{"compound": "MgO", "system": "F–B defect pair (FO–BMg), lowest-energy configuration for each charge state", "method": "HSE06", "remark": "the supercell may bias an open shell's anisotropy; not checked against measurements", "ΔE_f (q = +1, E_F = E_VBM) at a hydrostatic volume change ΔV/V_0 = -1.5% [meV]": 45, "ΔE_f (q = +1, E_F = E_VBM) at a hydrostatic volume change ΔV/V_0 = +1.5% [meV]": -52, "change in defect formation energy at -2% biaxial strain in the (001) plane, most favorable orientation, charge state +1, Fermi level at the VBM [meV]": 72, "change in defect formation energy at +2% biaxial strain in the (001) plane, most favorable orientation, charge state +1, Fermi level at the VBM [meV]": -151, "ΔE_form (-1% strain, uniaxial stress ∥ [110], q = +1, E_F at VBM, most stable orientation) [meV]": 13, "ΔE_form (+1% strain, uniaxial stress ∥ [110], q = +1, E_F at VBM, most stable orientation) [meV]": -26}
{"compound": "B at the coincidence interface of Rh(111) with N-terminated TiN(111)", "system": "one solute atom per 1.00 nm², matched at 16:13 surface cells, rotated by 13.9°, TiN strained by -0.4% and -0.4%", "method": "RPBE", "remark": "the same calculation in r2SCAN missed its lab check; an idealized interface, with no sites tried inside the TiN", "Rice-Wang strengthening energy per solute atom (positive = strengthening, negative = embrittling), solute remaining on the TiN surface [eV]": -1.19}
{"compound": "hydroxylated α-cristobalite SiO2(101) with 4.9 single silanols per nm²", "system": "etch step (*O)2ZrF2 + HF(g) → (*O)ZrF3···*OH (HF adding across the Zr-O back bond; once the site has reacted with 1 HF; Zr in place of the reacting Si atom; the site also has a dative bond to *OH), in-plane supercell area: 1.63 nm2", "method": "r2SCAN+rVV10", "zero-point energy correction to the activation barrier, relative to the adsorbed state [eV]": -0.07, "zero-point correction to the apparent activation barrier, measured from the separated reactants [eV]": 0.01, "ΔZPE_ads (before reaction) [eV]": 0.08, "reaction ZPE change, ΔZPE_rxn (product minus separated reactants) [eV]": 0.10}
{"compound": "reaction Ir(EtCp)(chd)* + O* → Ir(cyclo[C(CHCH3)CHCHCHCH])(chd)* + OH* on Ir(211)", "system": "chd: 1,3-cyclohexadiene", "method": "r2SCAN+rVV10//rev-vdW-DF2", "remark": "the same calculation in rev-vdW-DF2 missed its lab check", "activation energy relative to the separately adsorbed reactants [eV]": 2.07}